formula, symmetry, case, theory, remark, result, experiment
Mg3Au2Zn4, C2/m, "(010) surface, 4.3 Å film", HSE06, doubtful: it includes the strain energy of another functional's geometry, surface energy 0.89 J/m², -
strontium titanium tin oxide Sr₃Ti₂SnO₉, "P3̄m1, No. 164", "Zr_Ti, 1 of 4 replaced", HSE06, -, calculated widest gap near the Fermi level 4.193 eV; calculated gap between filled and empty levels 4.193 eV, -
FeIK₂O₆, "Fm3̄m, No. 225", "neutral v_O, 40 atoms/cell", r2SCAN, not the ground state, net spin moment of the cell 20 μB; largest spin moment on one atom 4.028 μB, -
L12 Ni₃Sn, "Pm3̄m, No. 221", "Ir_Ni, 4.17% Ir substitution", r²SCAN+SOC, -, density of states within about 0.4 eV of the Fermi level 0.789 states/eV per atom, -
Sc3GeN, P4/mbm, "(101) surface, 3.5 Å film", HSE06, doubtful: this k-mesh is coarse for a metal, electron affinity 2.46 eV, -
cesium scandium silver fluoride Cs₂ScAgF₆, "Fm3̄m, No. 225", -, r2SCAN, -, lattice constant a 8.973 Å, -
AsCr₃Cu₂S₈, "R3̄m, No. 166", "neutral As_Cr, 28-atom supercell, referenced to the pure elements", PBEsol, -, formation energy 1.65 eV, -
palladium platinum selenide PdPt₃Se₈, "R3̄, No. 148", -, r2SCAN, -, lattice constant a 8.782 Å; lattice constant c 10.67 Å; density 9.255 g/cm³; mean distance to the nearest neighbour 2.550 Å; mean distance from Se to its 4 nearest neighbours 2.615 Å, -
copper aluminum telluride CuAlTe₂, "P3m1, No. 156", -, HSE06, -, calculated band gap 0.20 eV, CuAlTe2 (I-42d): band gap 2.06 eV (approximate)
hafnium zirconium vanadium nitride Hf₃Zr₂V₃N₈, "R3m, No. 160", -, LDA, doubtful: the cell's symmetry or starting geometry may have kept it from a lower structure, density of states within about 0.4 eV of the Fermi level 0.541 states/eV per atom, -
indium gallium aluminum phosphide InGa₂Al₃P₆, "P3m1, No. 156", "neutral v_P (next to 3 Al and 1 Ga), 48 atoms/cell", DD-r²SCANH, doubtful, calculated widest gap near the Fermi level 0.550 eV; net spin moment of the cell 0.500 μB; largest spin moment on one atom 0.051 μB, -
S₂Se₂TaW, "R3m, No. 160", "neutral v_W, 24-atom supercell, referenced to the pure elements", r2SCAN, doubtful: it includes the strain energy of another functional's geometry, formation energy 5.24 eV, -